Computed values

Within rev-vdW-DF2, Ti(CH3CH(CH3)O)4 adsorbed on Si-terminated C54-TiSi2(111) precovered with 13.2 H per nm² (periodic surface cell of 1.82 square nanometres) (remark: the surface itself rearranges; the layer has a lower arrangement that the search missed; the search may have missed a lower arrangement of the layer; may include a further rebuilding of the surface) is found to have a shortest Ti–Si bond length between adsorbate and surface of 2.98 Å, a shortest bond from adsorbate Ti to surface Ti of 2.99 Å, a shortest O–Si bond length between adsorbate and surface of 1.75 Å, a max. C-C bond length (adsorbate) of 1.53 Å, a longest Ti–O bond in the adsorbed species of 2.19 Å and a longest C–O bond in the adsorbed species of 1.48 Å. Within r2SCAN with HSE06 band edges, Al-site Hf (Hf_{Al}) in gallium aluminum phosphide (Ga3AlP4) in P-43m, no. 215 (ordered alloy, at the chemical-potential limit that minimizes the defect formation energy, μ_Hf = -2.71 eV and μ_Al = -1.33 eV referenced to the elements) (remark: the defect may not keep this charge in a larger cell; not checked against measurements) is found to have a formation energy at the VBM for charge state -2 of 7.80 eV. Within r2SCAN+rVV10, the reaction Si-O + NH3 → Si-NH2 + H-O of one molecule with one Si-O bond in densified a-SiO2 (product state, one 1.63 Å Si–O bond chosen for a low-energy product, attacked Si bonded to 4 O, leaving O bonded to 2 Si at 138° to the reacting bond) (remark: the glass is a bond-switching model; other bonds change too) is found to have a d(Si–O) between the attacked and leaving atoms of 3.00 Å, a Si–N distance (attacked atom to the molecule's N) of 1.76 Å, a distance d(N–H) between the molecule's N and the H being transferred of 3.41 Å and an interatomic distance between the departing O and the migrating H of 0.97 Å. Within PBEsol on r2SCAN geometries, an extra Y atom in porous OSG (SiCOH) with CH3:Si = 2:3 (net charge +2, Fermi energy at midgap, cell average over ground-state sites) (remark: not checked against measurements; the glass is a bond-switching model) is found to have an insertion energy relative to bulk Y of 1.11 eV and an E_sol (ref. free Y atom) of -3.50 eV. Within r2SCAN, N on Si's site with added H near the interface of SiO2 on Si0.75Ge0.25(001) strained to Si (Si0.75Ge0.25 side of interface 1, d = 8.1 Å) (remark: one site in one model; the passivant doesn't stay bonded at the defect; not checked against measurements) is found to have a H binding energy, EF at the valence band top of Si0.75Ge0.25, reference interstitial H 8.3 Å into Si0.75Ge0.25, positive when bound of 1.71 eV, a binding energy (positive if bound) relative to interstitial H 8.3 Å into the Si0.75Ge0.25, Fermi level at mid-gap of Si0.75Ge0.25 of 1.92 eV and a hydrogen binding energy (> 0 if bound) relative to the interstitial 8.3 Å within Si0.75Ge0.25, EF at the CBM of Si0.75Ge0.25 of 1.36 eV. An isolated 3.06 nm thick (100) slab of ruthenium silicide (RuSi) in Pm-3m, no. 221 (atomic layers: 21, termination: Si on both faces) was studied in RPBE on rescaled r2SCAN geometries, where its density of states at the Fermi level equals 0.289 states/(eV atom). A C atom (bonded to H and 2 C; one of 2 alike) of intact adsorbed MgCp2 on bare Ge(100), with buckled dimers (p(2×2)) (coverage 0.78 per nm²) was studied in PBEsol ΔSCF on r2SCAN+rVV10 geometries (remark: not checked against measurements; partly dissociated, with a bond stretched by over 18%; less sure, as electrons probably drifted into a level that the hole pulls down), where its C 1s binding energy shift relative to C bonded to H, 2 C and Mg in gas-phase MgCp2 equals -1.19 eV. A defect pair of O-site N and In-site Hf (N_{O}–Hf_{In}) in bixbyite In2O3 (C1 geometry, q = 0) was studied in r2SCAN, where its N–Hf bond length at the defect equals 2.070 Å and its net spin magnetic moment equals 0 Bohr magnetons. A surface Hf atom (bonded to 4 O and 2 H, and to Si of the adsorbate; 0.8 Å below the adsorbate-free surface's top heavy atom) beside intact adsorbed SiH4 on clean m-HfO2(001) (adsorbed at a surface density of 0.95 × 10¹⁴ per cm²) was studied in PBEsol ΔSCF on r2SCAN+rVV10 geometries (remark: its lab check passed, but had no case like this; the surface is metastable, as it has a lower form; at best metastable, as a reacted form is lower; a bond of the surface opens; less sure for a transition metal in a compound), where its Hf 4f7/2 CLS relative to the substrate component equals -0.08 eV. Si-site Tc (Tc_{Si}) in beta-Si3N4 in P6_3/m, no. 176 (charge 0, spin 1/2, about Cs symmetry, nucleus: N with 2 Si at 1.71 Å and 1 Tc at 2.02 Å, 2.02 Å from the atom with the most spin) was studied in r2SCAN on HSE06 geometries, where its CQ(¹⁴N) equals -2.35 MHz and its N↑ − N↓ in the atom's Voronoi cell equals 0.027 electrons. Within r2SCAN+rVV10, Li/Zr co-substituted GaN in the layered hexagonal phase, kept flat, with cation-site fractions of 8.33% and 16.7%, respectively (no applied stress, one SQS realization with cell contents Ga36Zr8Li4N48) is found to have a volume per cation of 23.17 Å3 and a lattice constant ratio (c/a) of 1.360. Within r2SCAN, lithium fluoride (LiF) in Fm-3m, no. 225 (under uniaxial tension along [111], all other stress components relaxed) (remark: past the first instability in r2SCAN) is found to have a σ_true (tension, ε = 47.5%) of 38.3 GPa, a σ_true (tension, ε = 50%) of 38.1 GPa, a σ_true (tension, ε = 52.5%) of 38.1 GPa, a σ_true (tension, ε = 55%) of 37.9 GPa and a σ_true (tension, ε = 57.5%) of 37.3 GPa. The band of the C-C stretch of CH bonded to two C and W (the 2nd highest in wavenumber of 3 such; one mode per cell) at the reacting site after the step aniline → NHPh* + H* (aniline dissociates at a bond to H) on bare W(110) (1.1 nm² cell) was studied in r2SCAN+rVV10 (remark: such values missed their lab check in r2SCAN+rVV10; the product may have lower forms), where its harmonic vibrational wavenumber ν̃ equals 1292 cm⁻¹ and its harmonic wavenumber ν̃ of the deuterated analogue (D instead of H) equals 1273 cm⁻¹. An O atom (bonded to 2 In and 2 Ga at 1.92 to 2.29 Å) in amorphous InGaO_x (In/Ga = 1/2) (quenched, defect-free, sample ID 7) was studied in HSE06 on r2SCAN geometries (remark: such values missed their lab check; a learned potential made the glass), where its ¹⁷O quadrupole coupling C_Q (eQV_zz/h) equals 1.49 MHz. the reaction Al(C2H5)2(EtCp)* → Al(C2H5)2* + (EtCp)* on Al/Co-terminated CoAl(110) was studied in harmonic transition-state theory on r2SCAN+rVV10//rev-vdW-DF2 (remark: the same calculation in rev-vdW-DF2 missed its lab check on barriers; an adsorbate's ring lies on the surface, and has nearly left its metal; the energy of spin polarization is rev-vdW-DF2's; the slab's lower magnetic state isn't used), where its log10 of the rate constant of the forward reaction in s⁻¹ at 200 °C equals 7.3, its log10 of the rate constant of the forward reaction in s⁻¹ at 300 °C equals 8.6 and its log10 of the rate constant of the forward reaction in s⁻¹ at 400 °C equals 9.5. An O atom (bonded to 4 Zn; 2.85 Å from the defect) at interstitial H (charge -1; as H on metal; nearest metals Zn at 1.9 Å, In at 1.9 Å, Zn at 1.9 Å, Zn at 3.2 Å and Zn at 3.2 Å) in amorphous InZnO_x (In/Zn = 1/2) was studied in r2SCAN (remark: not checked against measurements; a learned potential made the glass; usually not the lowest form at this charge; includes a lasting rearrangement of the glass; without the cell's charged background, about 0.2 eV higher per unit of positive charge; with the core hole its sign may differ), where its O 1s BE shift (initial state only) vs. mean O BE of the defect-free film equals 0.24 eV and its initial-state O 1s core-level binding energy shift relative to the same atom in the defect-free structure equals 0.17 eV. the aqueous cleavage of the Si-Si bond of SiH(OH)2-SiH3 (a cluster model of silicon) by OH⁻ with N(CH3)4⁺ (3 further explicit waters, etchant at 1 mol/L, its parts already together, associative path) was studied in ωB97M-V/SMD//B3LYP-D4 (remark: this method missed its lab check; rough, as its top isn't a saddle), where its Gibbs energy of activation at 25 °C taken as the largest increase from the reactants or any preceding minimum equals 48.5 kJ mol⁻¹ and its log10 of the pseudo-first-order Eyring rate constant per bond in s⁻¹ at 25 °C and 1 mol/L preassociated etchant equals 4.3. Within PBEsol on HSE06 geometries, a defect pair of a Ga vacancy and Ga-site Sc (V_{Ga}–Sc_{Ga}) in wurtzite GaN in P6_3mc, no. 186 (charge -1, spin 1, about Cs symmetry, nucleus: Ga with 4 N at 1.85 to 1.98 Å, 3.31 Å from the atom with the most spin, mean of 2 alike) (remark: the isotropic part lacks core polarization) is found to have an A_iso(⁶⁹Ga) of -10.9 MHz and a ⁶⁹Ga anisotropic hyperfine parameter b (A∥ = a + 2b) of -0.46 MHz. Within HSE06+D3(BJ)//r2SCAN+rVV10, 2-atom W cluster on the clean buckled-dimer Si(100)-p(2×2) surface (lowest total energy among the structures sampled, no cluster-surface reaction) (remark: the same calculation in r2SCAN+rVV10 missed its lab check; may include a change of the surface itself; the intact adatom is only metastable; rests on an intact structure that is metastable against reacting with the surface) is found to have an Eb = [n E_adatom/slab − E_cluster/slab − (n − 1) E_slab]/n of 0.54 eV and an energy required to detach a single atom from the cluster onto the bare surface as an isolated adatom of 1.07 eV. Within r2SCAN, an O₂Ge≡Ge• centre near the GeO2/Ge(001) interface, model 2 (1.1 Å into the amorphous GeO2 from interface 1, total charge 0, reaction: Ge-H + HF → Ge-F + H2) (remark: one path at one site in one model; only H's modes are counted; not checked against measurements) is found to have a ZPE correction to the forward barrier (H) of -0.133 eV, a ZPE(TS) − ZPE(initial state), D isotope of -0.094 eV, a ΔZPE of the reverse barrier with hydrogen of -0.053 eV, a ΔZPE of the reverse barrier with deuterium of -0.037 eV, a ΔE_ZPE (reaction, H) of -0.080 eV and a reaction-energy shift from zero-point motion for ²H of -0.057 eV. gaseous BCl2(iPr-amd) (name: dichloro(N,N'-diisopropylacetamidinato)borane) was studied in binary-encounter-Bethe (BEB) theory on Hartree-Fock orbitals with an ωB97M-V threshold (remark: not checked against measurements), where its electron energy at the peak of the ionisation cross section equals 76 eV. Within r2SCAN, tungsten carbide (WC) in P-6m2, no. 187 (structure type WC, shear plane (0001), shear direction [1-100], constant 8 GPa confining pressure, otherwise relaxed, stress and strain zeroed after hydrostatic loading) is found to have an ε⊥ (normal to the slip plane) at shear strain γ = 1.4% of 0.0 %, an ε⊥ (normal to the slip plane) at shear strain γ = 3.5% of 0.0 %, an ε⊥ (normal to the slip plane) at shear strain γ = 7% of 0.2 %, an ε⊥ (normal to the slip plane) at shear strain γ = 10.5% of 0.4 %, an ε⊥ (normal to the slip plane) at shear strain γ = 12.2% of 0.6 % and an ε⊥ (normal to the slip plane) at shear strain γ = 14% of 0.7 %. Within ωB97M-V/SMD//B3LYP-D4 with no outer waters, the formation of [NbO(H3SiO4)2(OH)(H2O)2] and H2O from [NbO(H3SiO4)(OH)2(H2O)2] and H4SiO4 in aqueous solution (ligand, in any protonation state: silicate) (remark: not checked against measurements, and ωB97M-V/SMD's mean absolute error on binding constants is 9.3 log units) is found to have a common logarithm of the reaction equilibrium constant at 25 °C of 1.9 and a ΔG°_rxn(25 °C) of -10.6 kJ mol⁻¹. An ordered monolayer of the amine C6H7N (R-NH2 → RNH2*, R = phenyl) on bare θ-TaN(0001), ending in Ta (3.84 molecules per nm², 2 per cell) was studied in rev-vdW-DF2 (remark: this kind of calculation missed its lab check; such changes were mostly too negative; a ring has leant over, and binds through its carbons), where its work function shift ΔΦ on coating equals -2.37 eV. A surface N atom (bonded to 3 Ti, and to Ti of the adsorbate; 0.1 Å above the adsorbate-free surface's top heavy atom) beside the adsorbed product of the step N-H* + Ti(OiPr)4 → N-Ti(OiPr)3* + iPrOH on (111) face of TiN with NH filling all positions of the missing next nitrogen layer (adsorbed at a surface density of 1.08 × 10¹⁴ per cm²) was studied in r2SCAN on r2SCAN+rVV10 geometries (remark: an idealized termination; the product may have lower forms; the hole is probably overscreened in this small cell), where its Bader charge of N with the core hole (hole charge included) equals -1.34 e. P42/nmc-phase Hf0.75Zr0.25O2 whose cation sites are 6.25% Al and whose O sites are 1.56% vacant, the vacancies compensating the dopant (no applied stress, one SQS realization with cell contents Hf23Zr7Al2O63) was studied in r2SCAN (remark: the same calculation in r2SCAN+rVV10 missed its lab check; the tetragonal cell is distorted, and is tetragonal only on average; the cell is held, and may deform if free), where its tr(ε^S)/3 (static, relative) equals 48.7, its smallest principal value of εr^S (static) equals 21.0, its middle principal static relative permittivity at fixed strain equals 47.5 and its maximum principal value of the clamped static dielectric tensor (constant strain) equals 77.5. Within r2SCAN+rVV10, Te-site B (B_{Te}) in rhombohedral Sb2Te3 (6c site, 3-fold coordinated by antimony, average site–Sb distance 3.00 Å) is found to have a nearest-neighbour B–Sb distance, charge state -1 of 2.31 Å, a B off-site displacement, q = -1 of 2.09 Å, a nearest-neighbour B–Te distance, charge state -3 of 2.30 Å and a B off-site displacement, q = -3 of 1.91 Å. The etch step (*AsH)(*F)GaF2 → the surface without it + GaF3(g) (GaF3 leaving; once the site has reacted with 3 HF) on bare GaAs(110) (1.35 nm² cell) was studied in HSE06-D3(BJ)//r2SCAN+rVV10 (remark: not checked against measurements; it's only for a move to another site), where its energy of reaction to the adsorbed products, before desorption equals 0.04 eV. Within RPBE ΔSCF on r2SCAN+rVV10 geometries, a surface Ag atom (bonded to 9 Ag, and to Al of the adsorbate; level with the adsorbate-free surface's top heavy atom; one of 3 alike) beside the adsorbed product of the step AlMe3 → AlMe2* + Me* on clean (111) surface of silver (adsorbed at a surface density of 0.87 × 10¹⁴ per cm²) (remark: its lab check passed, but had no case like this; the product may have lower forms) is found to have an Ag 3d5/2 core-level binding energy (CLBE, Fermi-level reference, aligned to one measured peak) of 368.36 eV and an Ag 3d5/2 CLS relative to the substrate component of 0.05 eV. the gas-phase oxidative addition of HBr to Ru(CO)4 to form RuHBr(CO)4 was studied in PW6B95-D3(BJ)//ωB97X-D3(BJ) (remark: the same calculation in ωB97M-V missed its lab check on transition metals' reaction enthalpies), where its ΔrH(298 K) equals -146.1 kJ mol⁻¹. The reaction O(surface) + 2 HBr(g) → 2 Br(surface) + H2O(g) on initially bare rutile SnO2(110), after replacing 3.1 O per nm² by 2 Br each (1.29 nm² cell) was studied in rev-vdW-DF2//r2SCAN+rVV10 (remark: not checked against measurements; sensitive to the slab's thickness), where its mean energy change of the reaction on going from zero to this coverage equals -1.92 eV and its average ΔE of reaction over the coverage range from 2.3 per nm² to the present coverage equals -1.20 eV. the aqueous cleavage of the Si-C bond of SiF3-CH2OH (a cluster model of a low-k film, as made or after a plasma) by OH⁻ (3 further explicit waters, etchant at 1 mol/L, associative path) was studied in PBE0-D3(BJ)/SMD//B3LYP-D4 (remark: this method missed its lab check), where its Gibbs energy of activation at 25 °C taken as the largest increase from the reactants or any preceding minimum equals 135.8 kJ mol⁻¹ and its log₁₀(k_TST/s⁻¹) per bond (25 °C, [etchant] = 1 M) equals -11.0.